Calculations on rhombohedral Sc3MgCu4 (R-3m, #166) with r²SCAN yield an Ead of F using r²SCAN of -2.998 eV. Calculations on the tetragonal MnCo4Ga5(001) surface (P4/mmm, #123) with r²SCAN yield an Ead of F using r²SCAN of -1.495 eV. Calculations on the trigonal Zr2TiC3(10-12) surface (P-3m1, #164) with r²SCAN yield an Ead of F using r²SCAN of -0.906 eV. With r²SCAN, we obtain for the Nb2GaC MAX phase(10-10) surface (slab: large) an Ead of F using r²SCAN of -1.875 eV. With r²SCAN, we obtain for the CsCl-type NiAl(110) surface (slab: large) an Ead of F using r²SCAN of -0.908 eV. With r²SCAN, we obtain for the (110) surface of Cu2HfIn (Fm-3m) an Ead of F using r²SCAN of -2.262 eV. With r²SCAN, we obtain for the orthorhombic TiGaSi(010) surface (Cmcm, #63) an Ead of F using r²SCAN of -2.046 eV. Calculations on the (010) surface of Ti2PtN (Cmcm) with r²SCAN yield an Ead of F using r²SCAN of -1.508 eV. Calculations on the orthorhombic VFeAs2(101) surface (Pbcn, #60) (slab: large) with r²SCAN yield an Ead of F using r²SCAN of -1.646 eV. Calculations on the cubic HfZrRu2(110) surface (Fm-3m, #225) with r²SCAN yield an Ead of F using r²SCAN of -2.32 eV. With r²SCAN, we obtain for the (01-17) surface of Ta3C2 (P-3m1) an Ead of F using r²SCAN of -2.53 eV. With r²SCAN, we obtain for monoclinic Zr2CuSi2 (C2/m, #12) (remark: −1.50 eV on another face) an Ead of F using r²SCAN of -2.533 eV. With r²SCAN, we obtain for the orthorhombic HfCoAs(210) surface (Pnma, #62) an Ead of F using r²SCAN of -1.925 eV. Calculations on monoclinic Zr6N5 (C2/m, #12) with r²SCAN yield an Ead of F using r²SCAN of -2.17 eV. Calculations on triclinic Hf7N8 (P-1, #2) with r²SCAN yield an Ead of F using r²SCAN of -2.665 eV. Calculations on the hexagonal Pt2TiSi(10-12) surface (P6_3/mmc, #194) with r²SCAN yield an Ead of F using r²SCAN of -2.70 eV. With r²SCAN, we obtain for the orthorhombic HfTi3N2(010) surface (Amm2, #38) an Ead of F using r²SCAN of -3.423 eV. Calculations on the (101) surface of MnCoP (Pnma) (slab: large) with r²SCAN yield an Ead of F using r²SCAN of -1.173 eV. Calculations on the (130) surface of Zr4CuO2 (Cmcm) with r²SCAN yield an Ead of F using r²SCAN of -3.008 eV. Calculations on the tetragonal ZrTiIr(001) surface (P4/nmm, #129) (slab: large) with r²SCAN yield an Ead of F using r²SCAN of -2.783 eV. Calculations on the (001) surface of AcNb4O6 (P4/mmm) with r²SCAN yield an Ead of F using r²SCAN of -3.242 eV. With r²SCAN, we obtain for the cubic Nb3Co(111) surface (Pm-3n, #223) an Ead of F using r²SCAN of -2.576 eV. With r²SCAN, we obtain for the tetragonal LiTi4N4(310) surface (I4/m, #87) an Ead of F using r²SCAN of -3.005 eV. With r²SCAN, we obtain for the (10-10) surface of Sc2Ni12P7 (P-6) (slab: large) an Ead of F using r²SCAN of -1.969 eV. With r²SCAN, we obtain for the orthorhombic HfMoGe(101) surface (Pnma, #62) (slab: large) an Ead of F using r²SCAN of -2.429 eV. Calculations on the trigonal Hf2Zr6N(0001) surface (P-3m1, #164) (slab: large) with r²SCAN yield an Ead of F using r²SCAN of -3.166 eV. With r²SCAN, we obtain for the triclinic Cu13Ge2(113) surface (P-1, #2) an Ead of F using r²SCAN of -0.466 eV. With r²SCAN, we obtain for Ti2NbSi (Cmcm) (remark: −3.06 eV on another face) an Ead of F using r²SCAN of -2.619 eV. With r²SCAN, we obtain for the cubic HoZrCo4(100) surface (F-43m, #216) an Ead of F using r²SCAN of -2.612 eV. With r²SCAN, we obtain for the trigonal Hf6N(2-1-11) surface (P-31m, #162) an Ead of F using r²SCAN of -3.101 eV. With r²SCAN, we obtain for the η-carbide-type Ti4Ni2O(100) surface an Ead of F using r²SCAN of -2.787 eV. With r²SCAN, we obtain for the (111) surface of ZrTi (Pmma) an Ead of F using r²SCAN of -2.842 eV.